DFT results

At the r²SCAN level, Al₇Si (space group Fm3̄m, No. 225) shows a formation energy of 0.08 eV/atom.

According to evGW0, zinc-blende BP (space group F-43m) has a calculated band gap of 2.22 eV. In experiments on it, the band gap is 2.0 eV (zinc blende).

At the r²SCAN+U+rVV10 level, AlTiCl₆ (space group P3̄1m, No. 162) (temperature: 300, grain: 20) shows a share of the heat-carrying phonons' scattering that is by four-phonon collisions at 300 K by the Boltzmann equation in r2SCAN+U of 24.8 % and a free path beyond which half of the heat is carried at 300 K by the Boltzmann equation in r2SCAN+U of 23.9 nm.

At the r²SCAN+rVV10 level, TlGeTe₂ (space group P2₁/c, No. 14) shows a volume of 35.4 Å³/atom.

According to MPB, on r²SCAN with the gap of HSE06, GeMoN₂S (space group P3m1, No. 156) has a least pitch of two waveguides at 1550 nm of 1140 nm.

According to r²SCAN+rVV10, Sc₃GeTe₂ (space group Immm, No. 71) has a bulk modulus of 72 GPa.

At the r²SCAN level, LiLuSn (space group F-43m) shows a density of 6.12 g/cm³, an energy above competing phases of 193 meV/atom and a cohesive energy of 3.53 eV/atom.

According to r²SCAN+rVV10, CsRbMgCd₂Te₄ (space group Pbam, No. 55) has a density of 4.91 g/cm³, an energy above competing phases of 2 meV/atom and a cohesive energy of 2.75 eV/atom.

At the r²SCAN level, Ti8O5N3F8 (space group P4/mmm) shows a density of 4.25 g/cm³, an energy above competing phases of 60 meV/atom, a cohesive energy of 6.11 eV/atom and a states at Fermi level of 0.26 per eV per atom.

According to r²SCAN, Y3CN (space group Fddd) has a largest atomic moment of 0.04 μB, a magnetisation of 0.03 T and a size of the spin polarisation at Fermi level of 9 %.

According to PBEsol, YAuH₂ (space group P4/nmm, No. 129) has a shear modulus of 41 GPa and a Young's modulus of 109 GPa.

At the r²SCAN level, ScRe2C2 (space group R-3m) shows a density of 12.58 g/cm³, an energy above competing phases of 138 meV/atom, a cohesive energy of 7.10 eV/atom and a states at Fermi level of 0.50 per eV per atom.

According to Boltzmann equation in PET-MAD, on a structure that the potential relaxed and DFT didn't, ZnInAl2As3Se (space group Pmm2) (temperature: 300) has a mean lattice thermal conductivity at 300 K by the Boltzmann equation in a learned potential of 14.42 W/(m K), a lattice thermal conductivity in its best direction at 300 K by the Boltzmann equation in a learned potential of 17.70 W/(m K), a lattice thermal conductivity in its worst direction at 300 K by the Boltzmann equation in a learned potential of 12.03 W/(m K), a ratio of the best direction's lattice thermal conductivity to the worst's at 300 K by the Boltzmann equation in a learned potential of 1.47, a mean lattice thermal conductivity with one isotope of each element at 300 K by the Boltzmann equation in a learned potential of 14.66 W/(m K) and a mean width of the phonons, as a share of their frequency, at 300 K by the Boltzmann equation in a learned potential of 0.71 %.

At the r²SCAN with independent particles and G0W0's gap level, Mg₁₉BeSe₂₀ (space group P3m1, No. 156) (gap: G0W0, wavelength: 589, thickness: 500) shows a spread of the onset of absorption between polarisations of 0.96 eV, an absorption coefficient at 589 nm of 0.00 per μm, a limiting solar efficiency of a film 500 nm thick of 3.9 % and an electronic permittivity by independent particles of 5.32.

At the r²SCAN level, Li₁₁Ni₅Ge₄O₁₇F₃ (space group P1̄, No. 2) shows a shear modulus of 92 GPa and a Young's modulus of 225 GPa.

At the r²SCAN+rVV10 level, In₂AlSb₃ (space group I4̄m2, No. 119) shows a volume of 32.7 Å³/atom.

At the r²SCAN level, SnGeTe₂ (space group Cm, No. 8) shows a bulk modulus of 30 GPa.

At the r²SCAN level, KNaTaWO₆ (space group P4/mmm, No. 123) shows a formation energy of -2.60 eV/atom.

According to r²SCAN, Hf₃₁C₁₆N₁₆ (space group R3m, No. 160) has a bulk modulus of 255 GPa.

According to HSE06, MgScCrS₄ (space group Imma, No. 74) has a calculated band gap of 2.52 eV.

At the r²SCAN+rVV10 level, Ag₂CdGeTe₄ (space group I4̄, No. 82) shows a shear modulus of 14 GPa and a Young's modulus of 37 GPa.

According to r²SCAN+U, Rh₂WO₆ (space group P4₂/mnm, No. 136) has a shear modulus of 91 GPa and a Young's modulus of 243 GPa.

At the r²SCAN level, the (010) facet of Ag₂Cd₂GaAsSe₆ (space group Cm, No. 8) shows an ionization energy of 5.52 eV.

At the Boltzmann equation in r²SCAN+rVV10 level, Sr₂Th₂As₃P (space group R3̄m, No. 166) (temperature: 300, grain: 50) shows a mean lattice thermal conductivity at 300 K by the Boltzmann equation in r2SCAN of 5.45 W/(m K), a lattice thermal conductivity in its worst direction at 300 K by the Boltzmann equation in r2SCAN of 5.22 W/(m K), a ratio of the best direction's lattice thermal conductivity to the worst's at 300 K by the Boltzmann equation in r2SCAN of 1.14, a mean width of the phonons, as a share of their frequency, at 300 K by the Boltzmann equation in r2SCAN of 0.78 %, a share of the lattice thermal conductivity that is tunnelling between modes at 300 K by the Boltzmann equation in r2SCAN of 2.44 % and a mean lattice thermal conductivity in r2SCAN with dispersion forces at 300 K in grains of 50 nm of 2.5 W/(m K).

According to HSE06, CsZnP (space group Cmcm, No. 63) has a volume of 45.1 Å³/atom.

At the r²SCAN level, the (111) surface of BaPd2Sb2 (space group P4/nmm) shows a surface energy of 0.68 J/m2.

At the r²SCAN+rVV10 level, CsRb4SnP3 (space group P21/c) shows a bulk modulus of 19 GPa.

According to r²SCAN, the (101̄0) facet of CaZn₂ (space group P6₃/mmc, No. 194) has a work function of 2.82 eV.

According to r²SCAN+rVV10, the (11-22) surface of Mo5Ru (space group P-3m1) has a work function of 4.03 eV.

At the PBEsol, of the electrons alone, at long wavelengths level, β-Bi₂O₃ shows a refractive index of 2.592 and a birefringence of 0.051. Experimentally, Bi2O3 (α, P21/c) has a refractive index of 2.43 (at 589 nm).

According to AMSET, without screening, in r²SCAN with spin-orbit coupling, Ag₂MgSnTe₄ (space group I4̄, No. 82) (temperature: 900, carriers: electrons, doping: 19) has a mobility of electrons at 900 K by AMSET of 46 cm²/(V s), a Seebeck coefficient with 10¹⁹ electrons per cm³ at 900 K by AMSET of -338 μV/K and a peak power factor with electrons at 900 K by AMSET of 10.1 μW/(cm K²).

According to MPB, on r²SCAN with the gap of HSE06, LiAlP₂Se₆ (space group P3̄1c, No. 163) has a shortest wavelength at which a waveguide's dispersion is anomalous of 657 nm.